DFT results

A15 W(100)/ScS(100) junction; r²SCAN+rVV10; ideal work of separation (W_sep): 3.31 J/m2; shortest nearest-neighbour distance across the interface: 2.45 Å; Φ(W) − Φ(ScS): 2.13 eV
Ga0.6875In0.3125As/Al0.5In0.5As interface, (001) orientation, at the in-plane lattice constant of InP; HSE06 + spin-orbit coupling; conduction band offset (Al0.5In0.5As relative to Ga0.6875In0.3125As): 0.488 eV; valence band offset (Ga0.6875In0.3125As relative to Al0.5In0.5As): 0.353 eV; theoretical Eg(In0.3125Ga0.6875As): 0.589 eV; theoretical Eg(In0.5Al0.5As): 1.43 eV
Sr2Si(100) on MgSb2O6(101); r²SCAN+rVV10 with HSE06 band edges; valence band offset (Sr2Si relative to MgSb2O6): 3.24 eV; conduction band offset (Sr2Si relative to MgSb2O6): 0.761 eV
BaS(100)/Ga2Se3(010) junction; r²SCAN+rVV10; ideal work of separation (W_sep): 0.552 J/m2; shortest nearest-neighbour distance across the interface: 2.24 Å; interface dipole (ID): -1.71 eV